r2SCAN+rVV10 shifted to the HSE06 gap run on SrTl2Te2 (space group R-3m) finished: n(0) = 3.00, optical dielectric constant = 9.00, 589 nm refractive index = 3.55, Δn (long-wavelength limit) = 0.099, optical birefringence at 589 nm = 0.148, optical absorption edge at 1 μm⁻¹ (direct transitions only) = 2.39 eV
r2SCAN+U shifted to the HSE06 gap run on CdUF6 (space group Fm-3m) finished: optical absorption edge at 10 μm⁻¹ (direct transitions only) = 7.14 eV, direct contribution to the absorption coefficient at 589 nm = 0.00 per μm, ideal solar conversion efficiency of a 0.5 micron thick PV cell without phonon-assisted absorption = 0.1 %
DFT (r2SCAN) run on Re4V5 (space group I4/mmm) finished: density of states at the Fermi energy = 0.48 per eV per atom
DFT (r2SCAN) run on Y3ScSi2 (space group Immm) finished: bulk modulus B = 72 GPa
DFT (r2SCAN) run on Pd3Ag2Se6 (space group C2/m) finished: optical absorption per unit volume of a small spherical particle in water between 400 and 700 nm = 24 μm²/μm³, optical absorption per unit volume of a small spherical particle in water between 700 and 1350 nm = 4.4 μm²/μm³
r2SCAN+rVV10 run on C8H10N4 (space group P21/c) finished: dNN(H–N) = 1.01 Å, dNN(C–H) = 1.08 Å, dNN(C–N) = 1.30 Å, nearest-neighbour spacing d(C–C) = 1.39 Å
DFT (r2SCAN) run on Ba3CaGa4 (space group C2/m) finished: intraband plasma frequency = 1.59 eV, √⟨v_F²⟩ = 2.08 ×10⁵ m/s, ρλ = 45.4 ×10⁻¹⁶ Ω m², lowest plasma frequency ωp = 1.29 eV, maximum plasma frequency = 1.83 eV, resistivity–mean free path product along the best axis = 36.7 ×10⁻¹⁶ Ω m²
DFT (r2SCAN) run on Ba2Mg12Al5 (space group R-3m) finished: bare conduction-electron plasma energy Ep = 3.38 eV, lowest principal unscreened plasma frequency = 3.27 eV, lowest volume plasmon energy Ep = 10.97 eV, −ε1/ε2 at 633 nm = 0.83, solar-weighted absorptance of an optically thick sample = 25 %, visible light transmittance of a 10 nm film = 17 %
hybrid DFT (HSE06) run on MgCr2F12 (space group P-1) finished: computed Eg = 2.75 eV
DFT (r2SCAN) run on AlWSi (space group P3212) (remark: metallic, and in good metals electrons carry most of the heat) finished: ratio of bulk modulus to shear modulus = 1.48, P-wave velocity VP = 6.48 km/s, speed of sound (transverse waves) = 3.86 km/s, average sound speed v_avg = 4.28 km/s, characteristic Debye temperature Θ = 526 K, minimal lattice thermal conductivity (k_min) = 1.4 W m-1 K-1
r2SCAN+U+rVV10 run on monoclinic chromium(III) chloride finished: elastic constant C11 = 74.9 GPa, elastic constant C12 = 20.9 GPa, elastic constant C13 = 6.2 GPa, elastic constant C22 = 75.7 GPa, elastic constant C23 = 6.0 GPa, elastic constant C33 = 28.5 GPa
DFT (r2SCAN) run on Bi3Zr10Sb3 (space group P-62m) finished: density = 8.51 g/cm^3